crystal & space group & case & theory & remark & result & lab value \\
\hline
addition reaction RuOF₄ + H₂O → Ru(OH)₂F₄ in the gas phase & - & - & ωB97X-D3(BJ) & spin-contaminated & reaction entropy at 298 K and 1 bar -106.2 J/(mol K); zero-point contribution to the reaction enthalpy -1.4 kJ/mol & - \\
amorphous InGaZnO4 of low density (5.24 g/cm³) & - & O atom (bonded to 2 In and 2 Zn at 2.02 to 2.15 Å), defect-free, quenched sample 5 & LAK on r²SCAN geometries & such values missed their lab check; a learned potential made the glass & quadrupole coupling C_Q of ¹⁷O 1.34 MHz & - \\
interstitial O at the Σ11 (113)[1-10] symmetric tilt grain boundary in fluorite CoSi2 & - & one solute atom per 0.94 nm² & PBEsol & not checked against measurements & segregation energy from an interstitial site in bulk CoSi2 (negative if bound) (most stable site) -1.12 eV & - \\
CCH₂CH₂CCCHCHC on Ru(0001) & - & - & r²SCAN+rVV10//rev-vdW-DF2 & the same calculation in rev-vdW-DF2 missed its lab check & formation energy (against CH4(g) and H2(g)) 7.43 eV & - \\
Si(111), with one H on each top Si atom & - & reaction Si-H* + ZrCl4 → Si-ZrCl3* + HCl (ligand exchange on a hydrogen-ended surface), 1.15 nm² cell & r²SCAN+rVV10 & not checked against measurements & adsorption energy before reaction (negative if bound) -0.38 eV; reaction energy (from the separated reactants to the separated products) 1.45 eV; reaction energy (from the separated reactants to the adsorbed products, before desorption) 1.28 eV; desorption energy of the gaseous product 0.17 eV & - \\
the Σ25 (534)[11-2] symmetric tilt grain boundary in rock-salt TiN & - & - & LAK + Landauer transport & the same calculation in r2SCAN missed its lab check on pure metals' clean boundaries & specific resistance 1.12 fΩ m²; mean electron reflection probability 59.5 %; Landauer conductance per area 0.5298 ×10¹⁵ S/m² & - \\
bare Co(0001) & - & reaction Cl* + SiMe3* → SiMe3Cl (ligand's removal by a reducing agent's fragment; following SiMe3Cl → SiMe3* + Cl*; the grafted Si is bonded to three Co of the surface), 0.84 nm² cell & r²SCAN+rVV10 & - & Si-Cl distance at the transition state (a bond that the reaction forms) 2.41 Å; Si-Co distance at the transition state (a bond that the reaction breaks, shortest of 3) 3.70 Å; Si-Co distance at the transition state (a bond that the reaction breaks, longest of 3) 5.00 Å; Cl-Co distance at the transition state (a bond that the reaction breaks, shortest of 3) 2.37 Å; Cl-Co distance at the transition state (a bond that the reaction breaks, longest of 3) 2.46 Å; lower bound on the transition state's imaginary frequency 142 cm-1 & - \\
beta-Si₃N₄ & - & Cᵢ defect, total spin moment of 2 μB in the 0 charge state and 1 μB in the -1 charge state & HISS & such values missed their lab check & relaxation energy (charge 0, from the geometry of charge -1) 1.72 eV; Huang Rhys factor (charge 0, from the geometry of charge -1) 36; effective phonon energy (charge 0, along the 0/-1 configuration coordinate) 44 meV; relaxation energy (charge -1, from the geometry of charge 0) 1.39 eV; Huang Rhys factor (charge -1, from the geometry of charge 0) 21; effective phonon energy (charge -1, along the 0/-1 configuration coordinate) 60 meV & - \\
GaAs & - & Cd_Ga defect & HSE06 & spin-orbit coupling matters here, and is left out; may be too deep; not checked against measurements & transition level above valence band (0/-1) 0.22 eV; transition level below conduction band (0/-1) 1.13 eV & GaAs (F-43m): defect level above the valence band = 0.0347 eV (for Cd, acceptor, Ga site); GaAs (zincblende, F-43m): defect level above the valence band = 0.035 eV (for Cd, acceptor, Ga site) \\
(101̄0) slab in vacuum with 6 cation layers cleaved from bulk wurtzite AlN (space group P6_3mc) & - & 2×1 slab, coverage of 2 H₂O per 31 Å² on each face & r²SCAN+rVV10 & not checked against measurements & effective coordination number in cation layer 1 (counted from the surface, mean of both faces) 4.0; effective coordination number in cation layer 2 (counted from the surface, mean of both faces) 4.0; effective coordination number in cation layer 3 (counted from the surface, mean of both faces) 4.0 & - \\
silicon oxycarbide (amorphous, 9 at% C, 0 at% H, model formula Si₄₂C₁₀O₆₄) & - & reaction Si-O + HF → Si-F + H-O of one molecule with one Si-O bond, mean of representative bonds, n = 3 & r²SCAN on r²SCAN+rVV10 geometries & barely checked against measurements; the glass is a bond-switching model; probably about 0.2 eV too low, to judge by coupled cluster on molecules; at some sites the attacked bond doesn't fully break; at some sites a higher saddle may lie on the way & transition-state energy (relative to the free gas and the empty glass) 1.01 eV; activation barrier (from the molecule's lowest state beside the bond) 1.30 eV & - \\
amorphous SiO₂ with 4.1 OH/nm² & - & reaction BuCCH → C6H10(HO)* (in which the surface's Si-O bond parts, with what it took from the surface in brackets; BuCCH = 1-hexyne), surface cell area 1.45 nm², p = 10 Pa & transition-state theory on rev-vdW-DF2//r²SCAN+rVV10 & this method missed its lab check on sticking probabilities; one patch of a glass that a learned potential made; the slab has a lower form; with estimated vibrations & log10 of the net rate per site in s⁻¹, ignoring competing reactions (150 °C) -17.7; log10 of the net rate per site in s⁻¹, ignoring competing reactions (250 °C) -14.6; log10 of the net rate per site in s⁻¹, ignoring competing reactions (350 °C) -12.5; log10 of the net rate per site in s⁻¹, ignoring competing reactions (450 °C) -11.0 & - \\
HfPtAl & P-62c & r2SCAN structure & LAK & - & product ρλ of resistivity and mean free path (constant mean free path, along a) 45.3 ×10⁻¹⁶ Ω m²; product ρλ of resistivity and mean free path (constant mean free path, along c) 16.3 ×10⁻¹⁶ Ω m²; product ρλ of resistivity and mean free path (constant mean free path, from the conductivity's mean over directions) 28.5 ×10⁻¹⁶ Ω m² & - \\
fivefold site of ScF₃(100) & - & reaction Sc* + 3 F* + CH4(g) → Sc vacancy + ScF2(CH3)(g) + HF(g) at a top Sc atom (originally bonded to 5 F), cell area 1.62 nm² & RPBE//r²SCAN+rVV10 & r2SCAN+rVV10 missed its lab check on which materials etch; the vacancy's form may be peculiar to r2SCAN+rVV10 & overall reaction energy per atom removed 7.21 eV & - \\
the gas-phase reaction [Ba(OH)2]2 → 2 Ba(OH)2 & - & - & a collision-limit estimate on ωB97M(2)//PBE0-D3(BJ) & not checked against measurements & log10 of an upper bound on the high-pressure rate constant in s⁻¹ (200 °C) -6.5; log10 of an upper bound on the high-pressure rate constant in s⁻¹ (300 °C) -2.4; log10 of an upper bound on the high-pressure rate constant in s⁻¹ (400 °C) 0.5 & - \\
MgZn2-type Na₂Ba & - & structure optimized with r2SCAN & r²SCAN + SOC + Boltzmann transport with a constant relaxation time & the same calculation in r2SCAN missed its lab check on Hall coefficients for a constant mean free path; a lower, magnetic state may exist & ordinary weak-field Hall coefficient at 295 K (negative if electron-like) (field along a) -6.89 ×10⁻¹⁰ m³/C; ordinary weak-field Hall coefficient at 295 K (negative if electron-like) (field along c) -5.11 ×10⁻¹⁰ m³/C; ordinary weak-field Hall coefficient at 295 K (negative if electron-like) (averaged over directions) -6.30 ×10⁻¹⁰ m³/C & - \\
bare RuAl(110) & - & Cl atom (bonded to Nb) of intact adsorbed NbCl5, coverage 1.00 per nm² & PBEsol ΔSCF on r²SCAN+rVV10 geometries & not checked against measurements; at best metastable, as a reacted form is lower; a charge-transfer final state, so the main line may lie higher & core-level Cl 2p3/2 binding-energy shift (relative to Cl bonded to Nb in gaseous NbCl5, 2.27 Å from its heavy neighbour, after adding the adsorbate-free surface's work function) -3.86 eV & - \\
splitting of Ge(SiH₃)(OH)₂-SiH₃ (model cluster for SiGe) at its Ge–Si bond by the HF₂⁻ anion together with the NH₄⁺ cation in aqueous medium & - & with 3 extra water molecules treated explicitly, 1 mol L⁻¹ preassembled etchant, via an associative pathway & r²SCAN-D4/SMD//B3LYP-D4 & this method missed its lab check & Gibbs energy of the reactant complex relative to the separated reactants (25 °C) 6.1 kJ/mol; Gibbs energy of the first transition state relative to the separated reactants (Ge-F forms, 25 °C) 42.3 kJ/mol; Gibbs energy of the first intermediate relative to the separated reactants (adduct, 25 °C) 25.9 kJ/mol; Gibbs energy of the second transition state relative to the separated reactants (Ge-Si breaks, 25 °C) 127.8 kJ/mol; Gibbs energy of the second intermediate relative to the separated reactants (with the bond broken and a new group on the center, 25 °C) 126.0 kJ/mol; Gibbs energy of the third transition state relative to the separated reactants (H transfer, 25 °C) 118.1 kJ/mol & - \\
bare Cu(111) & - & reaction Hf(OiPr)4 → Hf(OiPr)3* + OiPr* (Hf(OiPr)4 = tetraisopropoxohafnium), 1.48 nm² cell & rev-vdW-DF2//r²SCAN+rVV10 & r2SCAN+rVV10 missed its lab check on barriers & activation barrier (from the adsorbed state) 0.60 eV; transition-state energy (relative to the separated reactants) -0.79 eV & - \\
pair of neutral S and Co atoms in vacuum & - & lowest-energy state found, classical scattering from the repulsive branch, as a function of c.m. collision energy & scalar-relativistic LDA & not checked against measurements & momentum-transfer cross section (at 100 eV) 2.79 Å²; momentum-transfer cross section (at 300 eV) 1.74 Å²; momentum-transfer cross section (at 1000 eV) 0.904 Å²; momentum-transfer cross section (at 3000 eV) 0.425 Å² & - \\
CH3CCHCCH adsorbed on Sc/Si-terminated ScSi(010) (axes c < a < b) & - & - & rev-vdW-DF2 & - & shortest bond from adsorbate C to surface Si 1.92 Å; shortest bond from adsorbate C to surface Sc 2.31 Å; longest C-C bond length within the adsorbate 1.52 Å & - \\
InGaZnO4 (R3m) with Ta on 6.25% of the Ga sites (7.7×10²⁰ cm⁻³) & - & crystal with Ga and Zn in separate layers, periodic array of neutral dopants, at the undoped r2SCAN lattice, no spin-orbit coupling & LAK on r²SCAN geometries & the same calculation in HSE06 missed its lab check & optical effective mass along c (undoped host with as many electrons in rigid bands) 0.604 m_e; optical effective mass perpendicular to c (undoped host with as many electrons in rigid bands) 0.456 m_e & - \\
unsupported (111) nanosheet comprising 5 cationic layers of orthorhombic Pca21-HfO₂ & - & polar axis [001], adsorbed species: NH₂⁻ (positive face) and H⁺ (negative face), 1 each per 45 Å² & r²SCAN+rVV10 & not checked against measurements & mean bond length of O bound to 4 cations (at the polarization's positive face) 2.18 Å; mean Bader charge of O bound to 4 cations (at the polarization's positive face) -1.34 e & - \\
thermal ALD of CuAl2 on Al-terminated θ-CuAl2(001) from Cu(dmap)2, then AlH3(N(CH3)3) & - & doses: 10 Pa for 2 s then 100 Pa for 10 s, with 5 s purges, dmap: 1-dimethylamino-2-propoxide & a mean-field microkinetic model on rev-vdW-DF2 (worse than guessing on published processes) & this model missed its lab check; the precursor already loosens a ligand as it lands; the model has no sink for the precursor's carbon, so any that stays limits growth; some by-products' volatility is assumed; saturation is unsure, as dense layers rebuild the surface; no growth of CuAl2, with solid Al2O3 favoured; that may be false, as this functional puts deposition too far uphill; the co-reactant alone keeps depositing its own metal & net Al growth per cycle (100 °C) 0.00 atoms/nm²; net Cu growth per cycle (100 °C) 0.00 atoms/nm² & - \\